Calculated properties

Formula  Space group  System  measured  Functional  Result
WSi₂  P6₄22  on the lattice of TaSi2  unstrained WSi2 (I4/mmm): shear modulus 204 GPa, Young's modulus 468 GPa  GGA-PBE  GH 109.8 GPa; VRH Young's modulus 265.5 GPa; C11 264.9 GPa; C12 43.39 GPa; C13 107.0 GPa; C33 370.2 GPa
Cu4GaVO8  I-4m2  -  -  PET-OMat-S (machine-learned potential)  GH 37.36 GPa; VRH Young's modulus 97.04 GPa; C11 265.0 GPa; C12 116.5 GPa; C13 58.58 GPa; C33 46.02 GPa
Ag₂CdIn  Pmm2  -  -  SevenNet-l3i5 (machine-learned potential)  GH 6.99 GPa; VRH Young's modulus 20.20 GPa; Poisson's ratio (Hill) 0.444; polycrystalline longitudinal sound velocity 2.766 km s⁻¹; polycrystalline transverse sound velocity 0.877 km s⁻¹; Debye characteristic temperature from elastic data 109.1 K
B1 InN  -  -  -  AM05  GH 102.1 GPa; VRH Young's modulus 256.2 GPa; C11 278.8 GPa; C12 122.1 GPa; C44 121.9 GPa; Poisson's ratio (Hill) 0.255
Ga₇N₂P₅  R3m  -  -  PET-OMat-S (machine-learned potential)  GH 50.25 GPa; VRH Young's modulus 125.9 GPa; C11 150.3 GPa; C12 54.30 GPa; C13 39.97 GPa; C33 196.9 GPa
MgCo₆Sn₆  P6/mmm  -  -  PET-OMat-S (machine-learned potential)  GH 49.70 GPa; VRH Young's modulus 131.3 GPa; C11 194.5 GPa; C12 79.27 GPa; C13 68.50 GPa; C33 294.5 GPa
MnWAl₂  P4/mmm  -  -  PET-OMat-S (machine-learned potential)  GH 72.18 GPa; VRH Young's modulus 184.2 GPa; C11 178.8 GPa; C12 94.77 GPa; C13 120.4 GPa; C33 226.2 GPa
YCd₄AsO₄  P4/mmm  -  -  GGA-PBE  GH 32.33 GPa; VRH Young's modulus 85.74 GPa; C11 135.0 GPa; C12 84.47 GPa; C13 47.04 GPa; C33 121.9 GPa